We ran ωB97M-V/C-PCM//B3LYP-D4 on wet-chemical scission of the aluminum silicate model compound Si(OH)3–OAl(OH)2(H2O) at its Si–O linkage by F⁻ in aqueous medium (3 additional explicit waters, etchant concentration 1 mol/L, associative mechanism, alternative to the lowest-energy path located) (remark: this method missed its lab check; the metal has fewer neighbors than in many solids, so may react far more easily than its film; the metal may hold too few waters; forms with a further bridge, which can be much lower, were left out) and found that its Gibbs energy of activation at 25 °C taken as the largest increase from the reactants or any preceding minimum is 67.5 kJ mol⁻¹.

We ran LC-ωPBE-D3(BJ)/SMD//B3LYP-D4 on Si(SiH3)3-H + H3PO4 (Si-H cleavage in water, Si cluster model) (explicit solvation by 3 extra waters, 1 molar etchant, direct channel, not via an adduct) (remark: this method missed its lab check) and found that its G(reactant complex) − G(separated reactants) at 25 °C is 23.5 kJ mol⁻¹, its Gibbs energy of activation Δ‡G from separated reactants (silicon–oxygen bond formation, silicon–hydrogen bond cleavage and 2 hydrogen transfers, T = 25 °C) is 115.0 kJ mol⁻¹ and its Gibbs free energy change from the separated reactants to the product complex at 25 °C is -21.9 kJ mol⁻¹.

When Al(CH3)3(ads) → Al(CH3)2(ads) + CH3(ads) on CoAl(110) (Al/Co termination, Al precoverage 14.3 nm⁻²) (periodic surface cell of 0.91 square nanometres) is calculated with RPBE//rev-vdW-DF2 (remark: no saddle, as the path falls straight to the products; DFT didn't follow the whole path; the top lies below the separated reactants or products), the maximum energy along the proposed reaction path, relative to the gas-phase reactant is -0.74 eV.

We ran PBE0-D3(BJ)//ωB97X-D3(BJ) on the gas-phase dissociative electron attachment e⁻ + Hacac → acac + H⁻ (parent molecule: acetylacetone (enol), acac: the neutral radical of the acetylacetonato ligand) (remark: not checked against measurements) and found that its reaction threshold energy from thermochemistry at 0 K is 3.41 eV.

We ran rev-vdW-DF2 with spin-orbit coupling on parallel-stacked bilayer MoS2 in AbA BcB registry (P⊥ = 2 GPa, sites bottom → top, anions uppercase) (remark: not checked against measurements) and found that its splitting between the two highest valence bands at K is 101 meV and its site-averaged interlayer electrostatic potential difference φ_upper − φ_lower is -88.2 mV.

We ran transition-state theory on HSE06-D3(BJ)//r2SCAN+rVV10 on the reaction [CHO2]* + Ru(EtCp)2 → EtCp* + [CHO2]Ru(EtCp) (Ru(EtCp)2 = bis(ethylcyclopentadienyl)ruthenium) at a full inhibitor layer of HCOOH (bound by HCOOH + OH* → CHO2* + H2O; 1.4 per nm²), less one molecule per cell, on SiOCH model surface of methylated a-SiO2 (2.8 Si-CH3/nm², 1.4 OH/nm²) (in-plane cell area 1.45 nm², pressure of the gas 10 Pa) (remark: not checked against measurements; from a constrained structure, not a true saddle; one patch of a glass that a learned potential made; the slab may have a lower form; with estimated vibrations) and found that its log10 of the site-normalised net rate (s⁻¹) at 150 °C, parallel reactions not considered is -37.1, its log10 of the site-normalised net rate (s⁻¹) at 250 °C, parallel reactions not considered is -30.3 and its log10 of the site-normalised net rate (s⁻¹) at 350 °C, parallel reactions not considered is -25.6.

When an O atom (bonded to 3 Ga; 2.67 Å from the defect) at interstitial H (charge -1; as H on metal; nearest metals Zn at 1.7 Å, Ga at 1.8 Å, In at 2.6 Å, Ga at 3.2 Å and Zn at 3.2 Å) in amorphous In-Ga-Zn oxide (In:Ga:Zn = 3:1:2) is calculated with HSE06 on r2SCAN geometries (remark: such values missed their lab check; a learned potential made the glass; usually not the lowest form at this charge), the C_Q(¹⁷O) is 5.22 MHz.

When the reaction C4H10O3P* + H2 → BuPO3H2 + H* at a full inhibitor layer of butylphosphonic acid (bound by BuPO3H2 + OH* → PC4H10O3* + H2O; 5.4 per nm²) on non-crystalline Al2O3 with 7.2 surface OH groups per square nanometer (1.11 nm² periodic slab model) is calculated with r2SCAN+rVV10 (remark: this method missed its lab check on layers' densities and losses; one patch of a glass that a learned potential made; other bonds change too; the reference surface relaxed to a lower form; the slab has a lower form), the ΔEr for non-interacting reactants going to non-interacting products is 2.76 eV and the E_des of the gaseous product is 1.11 eV.

When atomic Cl adsorbed on Ni/Si-terminated NiSi(111) precovered with 1.9 acac per nm² (1.54 nm² cell, acac: acetylacetonate) is calculated with RPBE//rev-vdW-DF2 (remark: the same calculation in rev-vdW-DF2 missed its lab check on clean surfaces), the Ead (negative = bound) is -3.37 eV.

When SO2 on Si0.5Ge0.5(100)-(2×1):H, one H on every dimer atom (undissociated, 0.82 molecules/nm²) is calculated with HSE06-D3//r2SCAN+rVV10 (remark: not checked against measurements; one random arrangement of the alloy), the energy of adsorption, negative when adsorption is favorable is -0.30 eV.

We ran DD-PBE0 on HSE06 geometries on C on O's site next to N on O's site in beta-Ga2O3 (C2/m) (charge 0, spin 1/2, on the O site with 3 Ga at a mean 1.87 Å and the O site with 3 Ga at a mean 1.87 Å, about Cs symmetry, nucleus: Ga with 4 O at 1.84 to 1.87 Å, 4.75 Å from the atom with the most spin, mean of 2 alike) (remark: this charge is never the stable one) and found that its e²qQ/h for ⁶⁹Ga is 15.3 MHz and its site spin magnetisation (Voronoi-cell integration) is 0.002 electrons.

We ran r2SCAN+rVV10 on the reaction Ru(EtCp)2 → C14H17Ru* + H* (by C-H scission, on the surface's metal atoms; Ru(EtCp)2 = bis(ethylcyclopentadienyl)ruthenium) at a full inhibitor layer of trimethoxy(propyl)silane (bound by Si(nPr)(OMe)3 → SiC5H13O2* + CH3O*; 1.7 per nm²) on bare TiN(100) surface (1.78 nm² periodic slab model) (remark: not checked against measurements; from a constrained structure, not a true saddle; other bonds change too) and found that its apparent activation energy relative to the separated reactants is 1.47 eV and its change in transition-state energy due to the inhibitor (inhibited − uninhibited, most favorable site on each) is 1.14 eV.